Computed values

Q: What does rev-vdW-DF2 give for the reaction SiIN(C(CH3)(NCH(CH3)2))(CH(CH3)2)* → iPr-amd* + SiI* on Co/Si-terminated CoSi(100) (iPr-amd: N,N'-diisopropylacetamidinate) (remark: not checked against measurements)?
A: The reaction energy with each species adsorbed separately is -0.50 eV.

Q: What does r²SCAN give for F hopping between interstitial positions in Pt in Fm-3m (highest saddle point along the three-dimensional migration path, F with 4 Pt in its first coordination shell) (remark: run without spin, though r2SCAN would give the crystal moments)?
A: The minimum F-Pt distance is 2.00 Å, the distance from F to the nearest ideal Pt lattice site is 1.44 Å and the F jump distance is 1.97 Å.

Task: estimate the r2SCAN-D4//ωB97X-D3(BJ) result for the gas-phase dissociative ionization e⁻ + Ta(OMe)3 → Ta(OMe)2⁺ + OCH3 + 2 e⁻ (remark: not checked against measurements; a ground state's spin is unsure).
Answer: thermochemical threshold at 0 K 11.02 eV

Task: estimate the r²SCAN result for an In atom (neighbours O at 2.07, 2.08, 2.12, 2.20 and 2.21 Å; nearest metal Zn at 2.89 Å; 4.27 Å from the defect) at interstitial H (charge 0; as H on metal; nearest metals Zn at 1.7 Å, Zn at 1.7 Å, In at 2.8 Å, Zn at 3.0 Å and In at 3.0 Å) in amorphous In-Zn oxide (In:Zn = 1:5) (remark: a learned potential made the glass; the structure isn't a minimum in HSE06; this form is never the stable one in HSE06).
Answer: l = 0 component of the spin population in the atom's PAW augmentation sphere -0.001 electrons, α minus β p-electron population in the atom's PAW sphere 0.000 electrons and d-orbital spin population in the atom's PAW sphere 0.002 electrons

Task: estimate the ωB97M-V/SMD//B3LYP-D4 result for the second transition state in the aqueous cleavage of the Si-N bond of Si(OH)3-NH2 (a cluster model of silicon nitride) by acid hydrolysis with H3O⁺ (6 further explicit waters, etchant at 1 mol/L, associative path; at this point: H transfer).
Answer: Wiberg bond index (WBI) for the Si-N bond to the departing group 0.45, IAO atomic charge at the Si centre 1.87 e and intrinsic atomic orbital (IAO) charge of the departing nitrogen -0.76 e

Q: What does ωB97M-V//ωB97X-D3(BJ) give for the gas-phase dissociative ionization e⁻ + LaCp3 → LaCp2⁺ + Cp + 2 e⁻ (remark: not checked against measurements)?
A: The thermochemical threshold at 0 K is 8.91 eV.

Task: estimate the optB88-vdW//rev-vdW-DF2 result for CHOH(ads) → CH(ads) + OH(ads) on Al-terminated theta-CuAl₂(001) (remark: not checked against measurements).
Answer: reaction energy with each species adsorbed separately -1.73 eV

Task: estimate the transition-state theory on optB88-vdW//r2SCAN+rVV10 result for Mo(CO)6 adsorbed on a full inhibitor layer of bis(dimethylamino)dimethylsilane (bound by SiMe2(NMe2)2 → SiC6H17N2* + ½ H2; 2.0 per nm²) on Mo (110), bare (1.54 nm² surface unit cell, gas-phase pressure of 10 Pa) (remark: not checked against measurements; with estimated vibrations).
Answer: log10 θeq of the intact molecule at 250 °C, neglecting reactions -7.0